the reaction Hf(NH)I3* → HfI3* + NH* on Hf/N-terminated HfN(100) / harmonic transition-state theory on r²SCAN+rVV10//rev-vdW-DF2 (remark: the same calculation in rev-vdW-DF2 missed its lab check on barriers; no saddle was found on the path) / log₁₀ of the forward rate constant kf (s⁻¹) at 200 °C -12.4 / log₁₀ of the forward rate constant kf (s⁻¹) at 300 °C -7.8 / log₁₀ of the forward rate constant kf (s⁻¹) at 400 °C -4.5 / log10(k_rev/s⁻¹) at 300 °C, per site at unit coverages 10.2
excess Ti atom dissolved in fluorosilicate glass (SiOF) at 7% F, q = +1, EF = Eg/2 above the VBM, average of the lowest-energy sites of all cells / HSE06 on r²SCAN geometries (remark: not checked against measurements; the glass is a bond-switching model) / solution energy relative to an isolated Ti atom -3.43 eV
substitutionally Ce-doped MgZnO2 (Pmc21, 6.25% of Zn sites, 1.3×10²¹ cm⁻³), ordered alloy, periodically repeated neutral dopants, lattice constants fixed at the undoped r2SCAN values, no SOC / LAK on r²SCAN geometries (remark: the same calculation in HSE06 missed its lab check) / conductivity effective mass along a for the undoped host with rigid bands filled to the same electron concentration 0.496 mₑ / electron optical effective mass along b from the rigid bands of the pristine host at equal carrier density 0.514 mₑ / free-carrier optical mass for light polarised along c (rigid-band host, equal electron concentration) 0.505 mₑ
2H-MoSe2 (P63/mmc) with Sb on 1% of the Se sites (3.2×10²⁰ cm⁻³), bulk layered crystal, periodic array of neutral dopants, at the undoped r2SCAN+rVV10 lattice, no spin-orbit coupling / r²SCAN on r²SCAN+rVV10 geometries (remark: not checked against measurements) / depth of the Fermi level below the VBM (pristine host, same hole density, compensating jellium) 0.179 eV
AlSb (F-43m) with Mg on 1.56% of the Al sites (2.7×10²⁰ cm⁻³), periodic array of neutral dopants, at the undoped r2SCAN+rVV10 lattice, no spin-orbit coupling / LAK on r²SCAN geometries (remark: not checked against measurements) / depth of the Fermi level below the VBM (pristine host, same hole density, compensating jellium) 0.115 eV
Zr(NEtMe)4 adsorbed on Ge(100)-(2×1), with one OH and one H on each dimer, and every OH on the same side of the row, adsorbed without dissociation, 0.39/nm² / rev-vdW-DF2//r²SCAN+rVV10 (remark: not checked against measurements; at best metastable, as a reacted form is lower in r2SCAN+rVV10) / binding energy to the surface (negative if bound) -1.12 eV
AlH(CH3) adsorbed on Al-terminated θ-CuAl2(001) precovered with 1.1 iPr-amd per nm², 1.83 nm² cell, iPr-amd: N,N'-diisopropylacetamidinate / optB88-vdW//rev-vdW-DF2 (remark: the same calculation in rev-vdW-DF2 missed its lab check on clean surfaces; the clean surface's cell may differ in width) / coverage-induced change in adsorption energy from the clean surface (positive if weaker) 0.13 eV
GeTe (R3m), polar rhombohedral structure, in uniaxial strain normal to (11-20), lateral lattice held / r²SCAN (remark: not checked against measurements; approximate; only a few wavevectors were tested) / true stress at the onset of the first instability (elastic) 3.36 GPa / critical engineering tensile strain εc for the first lattice instability 4.3 %
Si-Si bond-breaking attack of OH⁻(aq) on the SiF3-SiH(SiH3)2 cluster model of silicon, associative pathway, 3 additional explicit waters, etchant concentration 1 mol/L / ωB97M-V/C-PCM//B3LYP-D4 (remark: this method missed its lab check; the change with temperature is unreliable) / log10 of the pseudo-first-order Eyring rate constant per bond in s⁻¹ at 80 °C and 1 mol/L etchant 4.6
single Zn adatom on uncoated GaAs(110) / transition-state theory on r²SCAN+rVV10 (remark: this method missed its lab check on barriers; a lower route may have been missed) / k_hop,2 per path, second-easiest direction (T = 25 °C) 0.064 s⁻¹ / k_hop,2 per path, second-easiest direction (T = 100 °C) 55 s⁻¹ / k_hop,2 per path, second-easiest direction (T = 250 °C) 120000 s⁻¹ / k_hop,2 per path, second-easiest direction (T = 400 °C) 8.9e+06 s⁻¹
adsorbed Co(CO)4 on CoAl(110) (mixed Al/Co termination, H precoverage 4.4 nm⁻²), 0.91 nm² surface supercell / rev-vdW-DF2 (remark: it may split as it lands) / shortest bond from adsorbate Co to surface Co 2.48 angstrom / minimum adsorbate–surface Co–Al distance 2.63 angstrom / minimum adsorbate–surface C–Co distance 1.82 angstrom / longest cobalt-carbon bond length in the adsorbate 2.01 angstrom / longest carbon-oxygen bond length in the adsorbate 1.18 angstrom
elementary step N2H4* → NH2NH* + H* on the Ru(0001) surface precovered by 1.9 chd nm⁻², 1.59 nm² cell, chd: 1,3-cyclohexadiene / r²SCAN+rVV10//rev-vdW-DF2 (remark: not checked against measurements) / reaction energy at infinite separation of the adsorbed species -1.05 eV
amorphous indium gallium zinc oxide (In:Ga:Zn = 10:1:1 in atomic ratio) with interstitial oxygen, site stable as a peroxide at charge 0, O coordinated by In (2.12 Å) and Ga (2.15 Å), its partner O by In (2.17 Å) and In (2.18 Å), with EF at the CBM and the chemical potential taken from ½O2 / r²SCAN (remark: a learned potential made the glass; not checked against measurements, and a related check on crystals missed; one site in one model; includes a lasting rearrangement of the glass) / E^f (q = -2) -0.49 eV
zircon-type HfO4Si, pair made of the Hf vacancy and P replacing Si, charge state -3, C_2v symmetry / r²SCAN / average P–O bond length over 2 bonds to the defect P 1.497 angstrom / net integrated spin magnetization 0 Bohr magnetons
hydroxylated (101) face of α-cristobalite SiO2 with 4.9 OH nm⁻² present as single silanols, band of the skeletal bend at N bonded to two C and Hf (mixed with the Hf-N stretch of N bonded to two C and Hf; one mode per cell) at the reacting site after the step Hf-O-H* + Hf(NMe2)4 → Hf-O-Hf(NMe2)3* + HNMe2 (earlier: HfCl4 binds at O-H and loses Cl as HCl, then H2O replaces the grafted group's Cl with OH, releasing HCl (three times)), 1.6 nm² supercell / r²SCAN+rVV10 (remark: the product may have lower forms) / fraction of the band's vibrational character from the assigned motion 33 %
bare β-Ga2O3(010), ordered monolayer of the alcohol C18H38O (R-OH → RO* + H*, R = octadecyl, H* on a surface anion), 1.46 molecules per nm², 1 per cell / rev-vdW-DF2 (remark: this kind of calculation missed its lab check; includes a rearrangement of the surface) / coating thickness t (highest atom of the surface before coating to highest atom of the monolayer, H ignored) 7.6 angstrom